{"compound": "AuPd2Ba (11-20) surface", "space_group": "#166", "system": "11.6 Å film", "method": "r2SCAN+SOC", "density of states within about 0.2 eV of the Fermi level [states/eV per atom]": 0.345}
{"compound": "Ga2I3", "space_group": "#14", "method": "BEEF-vdW", "calculated smallest direct gap [eV]": 2.043}
{"compound": "MnBaS2O8", "space_group": "#148", "system": "Cl dopant on an O site (Cl_O) (3-fold site), 1 in 32", "method": "HSE06", "calculated widest gap near the Fermi level [eV]": 2.611, "calculated gap between filled and empty levels [eV]": 2.265, "net spin moment of the cell [μB]": 21, "largest spin moment on one atom [μB]": 4.500}
{"compound": "Ga3CoSc", "space_group": "#221", "system": "Si dopant on a Ga site (Si_Ga) (14-fold site), 1 in 18", "method": "r2SCAN+SOC", "density of states within about 0.4 eV of the Fermi level [states/eV per atom]": 0.434}
{"compound": "CuAuYMg", "system": "(110) slab, about 7 Å thick, with Ag for the outermost Au", "method": "SCAN+rVV10", "remark": "doubtful", "work function [eV]": 3.5}
{"compound": "Al7Cd2GeAs8S2", "space_group": "#8", "system": "far pair", "method": "MACE-MPA-0 (machine-learned potential)", "interaction energy of the pair (negative for attraction) [eV]": 0.323}
{"compound": "monoclinic tungsten diphosphide", "system": "Cl dopant on a P site (Cl_P) (8-fold site), 12.5% Cl", "method": "LDA", "density of states within about 0.4 eV of the Fermi level [states/eV per atom]": 0.360}
{"compound": "MoTa2 (110) surface", "space_group": "#139", "system": "4.5 Å film", "method": "r2SCAN", "work function [eV]": 4.6}
{"compound": "CrCs3F6", "space_group": "#225", "method": "r2SCAN+rVV10", "volume [Å³ per atom]": 20}
{"compound": "TaWS3Te", "space_group": "P1", "system": "neutral W-on-Ta antisite (6-fold site), 24-atom cell, from the pure elements", "method": "LDA", "remark": "doubtful: it includes the strain energy of another functional's geometry", "formation energy [eV]": 0.8}
{"compound": "In2Pt", "space_group": "#225", "system": "Co dopant on an In site (Co_In), 1 in 16", "method": "r2SCAN", "largest spin moment on one atom [μB]": 2.215}
{"compound": "Al5Mn (10-10) surface", "space_group": "#189", "system": "16.2 Å film", "method": "r2SCAN", "work function [eV]": 3.8}
{"compound": "Sc2S2BrI", "space_group": "#25", "system": "two-dimensional (2D) nanosheet, 1 layer", "method": "rVV10", "remark": "doubtful", "electron affinity [eV]": 4.5}
{"compound": "ZnRh5 (101) surface", "space_group": "#123", "system": "7.8 Å film", "method": "r2SCAN", "mean distance to the nearest neighbour [Å]": 2.579, "distance between the film's outermost nuclei [Å]": 6.809, "shortest distance between two atoms [Å]": 2.542}
{"compound": "LaY2Pd9", "space_group": "P4/mmm", "system": "Cu substituting for Pd (site 2 of 4), 1 in 18", "method": "r2SCAN+rVV10", "density of states within about 0.4 eV of the Fermi level [states/eV per atom]": 0.270}
{"compound": "Hg2Cd3Se2Te3", "space_group": "#8", "system": "neutral Se vacancy (V_Se) (next to 1 Cd and 3 Hg), 30-atom cell", "method": "HSE06", "calculated widest gap near the Fermi level [eV]": 1.371, "calculated gap between filled and empty levels [eV]": 1.371}
{"compound": "ZnSrSbF", "space_group": "#129", "method": "HSE06", "calculated widest gap near the Fermi level [eV]": 0.579, "calculated gap between filled and empty levels [eV]": 0.579}
{"compound": "Cr3MoTi2", "space_group": "#123", "method": "BEEF-vdW", "density of states within about 0.4 eV of the Fermi level [states/eV per atom]": 1.389}
{"compound": "PtSnS4", "space_group": "#164", "system": "neutral H interstitial (H_i), 36-atom cell, from the pure elements", "method": "rev-vdW-DF2", "formation energy [eV]": 0.8}
{"compound": "Mg6Nb4O15F", "space_group": "Cm", "method": "DSH", "remark": "doubtful", "calculated widest gap near the Fermi level [eV]": 3.712}
{"compound": "Fe2HfBa3O9", "space_group": "#164", "system": "neutral O self-interstitial (O_i), 30-atom cell, from the pure elements", "method": "r2SCAN", "remark": "doubtful: two programs disagree under PBEsol", "formation energy [eV]": 1.3}
{"compound": "Rb2InBiBrCl5", "space_group": "P1", "method": "r2SCAN", "volume [Å³ per atom]": 36}
{"compound": "Hg2SnCs2Te4 (010) surface", "space_group": "#12", "system": "9.4 Å film", "method": "HSE06", "ionization energy [eV]": 4.1}
{"compound": "Tl5Te3", "space_group": "I4/mcm", "system": "neutral Tl-on-Te antisite (8-fold site), 32-atom cell, Tl-rich", "method": "r2SCAN", "formation energy [eV]": -0.4}